First-principles data

At the HSE level, BaSrCu2S2F2 in P4mm shows a theoretical energy band gap of 2.90 eV.
At the HSE level, Sr2MnMoO6 in P1 shows a theoretical energy band gap of 0.96 eV.
At the r²SCAN level, KMnS2 in C2/c shows a theoretical energy band gap of 0.71 eV.
At the HSE level, rhombohedral NaAgMn₂Br₆ in R3 shows a theoretical energy band gap of 3.98 eV.
According to r²SCAN+U, Li2CeNpF8 in I-4 has a theoretical energy band gap of 1.37 eV.
According to HSE, monoclinic NiPd₄Pt in P2/m has a theoretical energy band gap of 0.00 eV.
At the HSE level, tetragonal CsKLi₂Se₂ in P4mm shows a theoretical energy band gap of 3.20 eV.
At the HSE level, triclinic ZnS₂O₆·6H₂O in P1̄ shows a theoretical energy band gap of 7.19 eV.
According to HSE, Tl2CO3 in C2/m has a theoretical energy band gap of 3.60 eV.
According to r²SCAN, cubic NaTl₂RhF₆ in Fm3̄m has a theoretical energy band gap of 2.39 eV.
At the r²SCAN level, orthorhombic Ba₂CaPt in Pnna shows a theoretical energy band gap of 0.00 eV.
According to HSE, triclinic C₁₆H₁₂Cl₂O₄ in P1̄ has a theoretical energy band gap of 4.38 eV.